First-principles data

hybrid DFT (HSE06) run on AlGaSb₂ (No. 115), Y(Ga) center, atomically ordered alloy finished: shortest Y–Sb bond length, q = 0 = 2.93 Å, Y dopant offset from the lattice site at q = 0 = 0.07 Å
optB88-vdW//rev-vdW-DF2 run on H₂ adsorbed on Ni-precovered (13.0 nm⁻²) Si-terminated NiSi₂(111), 1.15 nm² of surface per periodic cell (remark: the same calculation in rev-vdW-DF2 missed its lab check on clean surfaces; it binds differently on the clean surface) finished: coverage-induced change in adsorption energy from the clean surface (positive if weaker) = -0.37 eV
rev-vdW-DF2//r2SCAN+rVV10 run on fluorinated wurtzite ZnO(10-10), with 11.9 F per nm², ligand transfer F* + AlCl(CH3)2 → CH3* + AlFCl(CH3), which hands CH3 to a top Zn atom (originally bonded to 4 F and 1 O), 1.34 nm² cell (remark: not checked against measurements; the surface is metastable, as it has a lower form) finished: energy of the most strongly bound state found relative to the separated reactants = -2.42 eV, reaction energy from the most stable bound state found to the separated products = 2.00 eV
r2SCAN+rVV10 run on methyl-terminated OSG (SiCOH) with Me/Si = 1.0 (Si₂₂C₂₂O₃₃H₆₆ cell), one NO molecule, lowest-energy interstitial site of one cell, centre 2.72 Å from the nearest pristine host atom, shortest contact with the host O···H 2.57 Å (remark: not checked against measurements; the glass is a bond-switching model; the search can miss sites where the gas takes an electron or reacts) finished: dissolution energy (referenced to the free gas, negative if favorable) = -0.29 eV, ZPE correction to the solution energy = 0.03 eV
rev-vdW-DF2 run on α-cristobalite SiO2(101) with 4.9 single silanols per nm², band of the symmetric In-C stretch of CH3 bonded to In (one mode per cell) at the reacting site after the step Hf-O-H* + InMe3 → Hf-O-InMe2* + CH4 (earlier: HfCl4 binds at O-H and loses Cl as HCl, then H2O replaces the grafted group's Cl with OH, releasing HCl (three times)), 1.6 nm² cell (remark: not checked against measurements; the product may have lower forms) finished: per-cell infrared absorption intensity for light polarized normal to the surface = 0.0 km/mol
optB86b-vdW on r2SCAN geometries run on zirconium diboride (ZrB₂) (No. 191), interstitial vanadium (remark: not checked against measurements; may not be converged with the cell's size) finished: solution energy of V relative to bulk V = 9.91 eV
DFT (r2SCAN) run on single interstitial Mg atom in a-Ta₄N₅, initial guess: largest voids, structure relaxed, mean across sites (remark: not checked against measurements; a learned potential made the glass; the glass settled further at some sites; an estimate, as the glass settled further at some sites) finished: solution energy referenced to bulk Mg = -0.18 eV
harmonic transition-state theory on RPBE//rev-vdW-DF2 run on reaction Ru(cymene)(chd)* → Ru(cymene)* + chd* on Ru(0001) precovered with 5.7 CO per nm², 1.59 nm² cell, chd: 1,3-cyclohexadiene, cymene: p-cymene (remark: the barrier may be too high, as the path starts above the reactants' lowest state; the path may rise further; only an estimate, as no saddle converged; may be too fast, as any rise to the separated fragments isn't counted; the reactant is unbound in this method, so this means little) finished: log10(k_1/s⁻¹), forward step, T = 200 °C = -5.8, log10(k_1/s⁻¹), forward step, T = 300 °C = -2.4, log10(k_1/s⁻¹), forward step, T = 400 °C = 0.0
r2SCAN+rVV10//rev-vdW-DF2 run on surface reaction AlH₂F_ads → AlHF_ads + H_ads on RuAl(110), Al/Ru termination (remark: the same calculation in rev-vdW-DF2 missed its lab check; the slab's lower magnetic state isn't used) finished: E_TS − E_IS, with the adsorbed reactant as initial state = 0.04 eV, energy of the activated complex relative to the reactant in the gas phase = -4.27 eV
r2SCAN+rVV10 with HSE06 band edges run on 2H-molybdenum ditelluride, Er(Mo) center (remark: a charge may not be stable; this method missed its lab check) finished: lowest stable defect charge state = -3 e
HSE06 on r2SCAN geometries run on a-InGaZnO (In:Ga:Zn = 4:2:3), Ga atom (with a share of the trapped electrons; neighbours O at 1.89, 1.93 and 1.94 Å; nearest metal Zn at 2.68 Å; 1.66 Å from the defect) at an O vacancy holding one H (charge -1; as H on metal; the missing O was bonded to 1 In, 1 Ga and 2 Zn; nearest metals Ga at 1.7 Å, Zn at 1.9 Å, Zn at 1.9 Å, In at 2.6 Å and Ga at 3.2 Å) (remark: such values missed their lab check; a learned potential made the glass; metals trap two of the electrons, and in HSE06 such forms are almost never as stable as charge +1) finished: nuclear quadrupole coupling constant C_Q of ⁷¹Ga = -17.3 MHz, electric field gradient asymmetry parameter = 0.60
rev-vdW-DF2 + harmonic transition-state theory run on O diffusing outward at the Si-terminated (112) surface of WSi₂ (tetragonal), 4.8 oxygen adatoms per square nanometer (4 per cell), all left on the surface but the most weakly bound, which reaches its best buried site no deeper than 2.15 Å from its best site 2.15 to 4.3 Å down (remark: not checked against measurements; a lower route may have been missed) finished: log₁₀(k/s⁻¹) at 200 °C = 6.0, log₁₀(k/s⁻¹) at 300 °C = 7.3, log₁₀(k/s⁻¹) at 400 °C = 8.1
TASK run on near-interfacial O_i defect in an a-ZrO₂/a-Al₂O₃ stack, 1.2 Å into amorphous Al₂O₃ from interface 2, bonded to 1 Al + 1 O + 1 Zr at charge 0 and to 2 Al + 1 Zr at charge -2 (remark: one site in one model; a metastable level in HSE06; the defect moves or rebonds away from this site; not converged with the cell's size; its depth differs with its charge; the same calculation in HSE06 missed its lab check) finished: -1/-2 trap level above the valence band edge of amorphous ZrO₂ = 1.06 eV
RPBE on rescaled rev-vdW-DF2 geometries run on Ir in place of one W atom in the top plane of the W(100) surface (remark: the same calculation in rev-vdW-DF2 missed its lab check on pure metals) finished: formation energy of substitutional Ir on the W site (referenced to the elemental solids) = -1.08 eV, E_segr from a like site at 4.6 Å depth to this site (negative if exothermic) = -1.58 eV
r2SCAN-D4/SMD//B3LYP-D4 run on aqueous Si–O hydrolysis (cluster: Si(OH)₃-OSi(OH)₂F, model for: SiO₂, reagent: H2O, assisting species: H₃PO₄), 3 additional explicit waters, etchant concentration 1 mol/L, associative mechanism, alternative to the lowest-energy path located (remark: this method missed its lab check) finished: Δ‡G at 25 °C (greatest increase from the reactants or any preceding local minimum) = 64.9 kJ mol⁻¹
ωB97M-V/SMD//B3LYP-D4 run on Si–Si hydrolysis of Si(OH)₃-SiH₃ (silicon cluster model, aqueous, H₃PO₄-assisted), 3 additional explicit water molecules, 1 M etchant, associative mechanism (remark: this method missed its lab check) finished: electronic energy of the adduct intermediate relative to the separated reactants = 0.3 kJ mol⁻¹